DFT results

C1 N1 Nb2 (No. 38) by HSE06 -> density of electronic states g(E) within roughly 0.4 eV on either side of the Fermi level 0.268 states/eV per atom
barium titanium niobium oxide (BaTiNb2O8) (No. 164), uniaxial [11-20] strain of +3% by PBEsol -> lowest zone-center optical phonon frequency (negative if imaginary) -45.59 cm^-1, mean clamped-ion dielectric constant 4.222, polarization-averaged long-wavelength refractive index 2.055